At the B3LYP-D4/C-PCM with 12 explicit outer waters level, [WO₂(C₂H₄NO₂)(OH)(H₂O)](aq) (octahedral, singlet, ligand bound by 1 O on N and 1 carbonyl O, protonated at amide N; ligand, in any protonation state: acetohydroxamate) shows a number of hydrogen bonds accepted from outer-sphere water molecules of 5.
At the B3LYP-D4/C-PCM with 12 explicit outer waters level, [MoO₂(C₇H₅O₃)(OH)(H₂O)](aq) (octahedral, singlet, ligand bound by 1 carboxyl O and 1 phenolic O, protonated at carboxyl O; ligand, in any protonation state: salicylate) shows a number of hydrogen bonds accepted from outer-sphere water molecules of 3.